Task: estimate the HSE12s result for a neutral vacant phosphorus site (Va$_{P}$) (4-fold site) in Y$_{2}$Ni$_{4}$CuP$_{3}$ (yttrium nickel copper phosphide) [P-4m2] (40-atom cell).
Answer: density of states within about 0.4 eV of the Fermi energy 0.359 states/eV per atom

Task: estimate the PBEsol result for neutral antisite magnesium on the indium sublattice (Mg$_{In}$) (next to 1 Al, 4 In and 7 Mg) in Mg$_{5}$In$_{6}$Al intermetallic [Immm] (36-atom cell).
Answer: density of states within about 0.4 eV of the Fermi energy 0.402 states/eV per atom

Task: estimate the HSE06 result for zirconium-site tin (Sn$_{Zr}$) (next to 2 C and 4 N) in Hf$_{3}$Zr$_{3}$CN$_{3}$ [P1] (1 in 9).
Answer: density of states within about 0.4 eV of the Fermi energy 0.351 states/eV per atom

Q: What does r2SCAN give for Zn substituting for Ti in Ti2Ag [I4/mmm] (1 in 18)?
A: The density of states within about 0.4 eV of the Fermi energy is 0.678 states/eV per atom.

Task: estimate the r2SCAN result for MgScSe$_{2}$ (magnesium scandium selenide) [R3m].
Answer: density of states within about 0.4 eV of the Fermi energy 0.511 states/eV per atom

Q: What does r2SCAN give for hafnium-site titanium (Ti$_{Hf}$) in Hf$_{4}$AlP (hafnium aluminum phosphide) [P4/mcc] (1 in 16)?
A: The density of states within about 0.4 eV of the Fermi energy is 0.565 states/eV per atom.

Task: estimate the r2SCAN+D3(BJ)-ATM result for gallium-site tin (Sn$_{Ga}$) in IrGa$_{4}$Al intermetallic [I4/mcm] (1 in 16) (remark: doubtful).
Answer: density of states within about 0.4 eV of the Fermi energy 0.319 states/eV per atom

Task: estimate the HSE06 result for a neutral Ag vacancy (next to 7 Ag and 3 Sb) in BaAg3Sb2 [P-1] (24-atom cell).
Answer: density of states within about 0.4 eV of the Fermi energy 0.169 states/eV per atom